Compound & System & Functional & Remark & Result \\
\hline
an O vacancy with added Cl near the interface of amorphous HfO2 on amorphous InGaZnO4 & 0.0 Å into the amorphous HfO2 from interface 1 & DFT-HSE06 & one site in one model; includes a wider rearrangement of the stack; a lower structure may be missing; not checked against measurements & binding energy (positive if bound) relative to a free Cl atom (Fermi level at the VBM of amorphous InGaZnO4) 0.91 eV; binding energy (positive if bound) relative to a free Cl atom (Fermi level at mid-gap of amorphous InGaZnO4) 2.22 eV; binding energy (positive if bound) relative to a free Cl atom (Fermi level at the CBM of amorphous InGaZnO4) 3.54 eV \\
regular silicon-silicon bond with extra chlorine close to the interface between SiO2 and Si(001) (model 2) & 1.9 Å into the Si from interface 1 & DFT-HSE06 & one site in one model; the defect moves or rebonds away from this site; its rebonding leaves an atom further out short of a bond; not checked against measurements & binding energy (positive if bound) relative to a free Cl atom (charge 0 before and after) 1.53 eV; binding energy (positive if bound) relative to a free Cl atom (Fermi level at mid-gap of Si) 1.53 eV \\